{"formula": "a free-standing (101) film of 6 cation layers cut from anatase (I41/amd) TiO2", "case": "2×1 cell, bare, doped with 1 Sr for Ti and 1 O vacancy per 39 Å² cell, dopants in the outermost cation layer", "xc": "r²SCAN+rVV10", "remark": "not checked against measurements; includes a lasting rearrangement of the host", "effective coordination number averaged over Sr sites": 4.5, "average Sr–ligand distance in the first coordination shell [Å]": 2.519, "⟨q_Bader⟩ of Sr [e]": 1.68, "separation of the closest Sr–V_O pair [Å]": 0.38, "average change in bond vectors far from the dopants [Å]": 0.01}
{"formula": "Zn₂SnO₄ (P₄₁₂₂) with 6.25% of the Zn sites occupied by Hf (1.5×10²¹ cm⁻³)", "case": "periodic array of neutral dopants, site beside 6 O, at the undoped r2SCAN lattice, site symmetry 2, no spin-orbit coupling", "xc": "HSE06 on r²SCAN geometries", "remark": "this method missed its lab check; another form is close in energy, and other methods may prefer it", "calculated Δ(EC − EV) on doping for the host-like band edges [eV]": -0.235}
{"formula": "monoclinic HfO2", "sg": "P21/c", "case": "Si on Hf's site next to Zr on Hf's site, charge +1, spin 1/2, about C1 symmetry, nucleus: Hf with 7 O at 2.02 to 2.39 Å, 2.07 Å from the atom with the most spin", "xc": "DD-PBE0 on HSE06 geometries", "remark": "the isotropic part lacks core polarization", "¹⁷⁷Hf Fermi contact hyperfine interaction [MHz]": -22.0, "dipolar ¹⁷⁷Hf hyperfine coupling constant T (A∥ = a_iso + 2T) [MHz]": -0.94}
{"formula": "ZnO (P63mc) at a doping level of 2.6×10²¹ cm⁻³ (6.25% substitution of Zn by Ti)", "case": "periodic array of neutral dopants, at the undoped r2SCAN lattice, site symmetry m, no spin-orbit coupling", "xc": "r²SCAN", "remark": "the same calculation in HSE06 missed its lab check; another form is close in energy, and other methods may prefer it", "calculated Δ(EC − EV) on doping for the host-like band edges [eV]": 0.028}